{"compound": "demicheleite-(Cl) (BiSCl)", "space_group": "#62", "method": "a fit to the RPA's screening (on r2SCAN's bands)", "screening wavenumber [Å⁻¹]": 1.21}
{"compound": "Li7Mg2Ga7O16", "space_group": "#10", "method": "a fit to the RPA's screening (on r2SCAN's bands)", "screening wavenumber [Å⁻¹]": 1.46}
{"compound": "trirutile-type Al2TeO6", "method": "a fit to the RPA's screening (on r2SCAN's bands)", "screening wavenumber [Å⁻¹]": 1.48}
{"compound": "LuOAt", "space_group": "#129", "method": "a fit to the RPA's screening (on r2SCAN's bands)", "screening wavenumber [Å⁻¹]": 1.31}
{"compound": "rhombohedral KIO3", "method": "a fit to the RPA's screening (on r2SCAN's bands)", "screening wavenumber [Å⁻¹]": 1.30}
{"compound": "ordered Cd0.5Zn0.5Se", "space_group": "#115", "method": "a fit to the RPA's screening (on r2SCAN's bands)", "screening wavenumber [Å⁻¹]": 1.24}